crystal, symmetry, system, method, calculated E_gap [eV], lab value
Gd3RbNa2S6, "C2/m, no. 12", -, B3PW91, 3.31, -
BaPtZn, "P63/mmc, no. 194", -1% uniaxial strain along [11-20], HSE06, 0.00, -
SnZnS2, R3m, -, r2SCAN0, 2.34, -
AgAlS2, Pna21, at 2 GPa, r2SCAN+D4, 2.79, "AgAlS2 (chalcopyrite, I-42d) at ambient pressure: band gap = 3.13 eV"
Mg2Zn3Se4Te, "R3m, no. 160", -2.4% uniaxial strain along [1-100], r2SCAN+D3(BJ), 1.02, -
MgSiO3, "R32, no. 155", -, B3PW91, 7.46, "MgSiO3 (enstatite, Pbca): band gap = 8.8 eV (300 K, normal-incidence specular reflectance)"
β-PbO, -, -, HSE06, 2.95, band gap = 2.8 eV (massicot)
VNb2, "I4/mmm, no. 139", -, LDA, 0.00, -
Al2B3As3Sb2, "Imm2, no. 44", at 16 GPa, HISS, 0.00, -
Nb4Si3GeS4, I-42m, -, HSE06, 0.00, -
Sc2InN, "P63/mmc, no. 194", -, PBEsol, 0.00, -
SnC, "P42/mnm, no. 136", -, DD-r2SCANH, 1.96, -
C, Fd-3m, -, CAM-B3LYP, 8.71, "band gap = 5.5 eV (diamond, 298 K)"
MnGaGe, "P4/nmm, no. 129", -1.6% uniaxial strain along [100], HSE06, 0.00, -
S, "P3221, no. 154", -0.75% uniaxial strain along [0001], HSE06+D3, 3.55, "unstrained S (native sulfur, Fddd): band gap = 2.6 eV (approximate)"
Sr2Ca4TeSe5, "C2, no. 5", +3.38% shear strain between [100] and [010], DD-r2SCANH, 3.43, -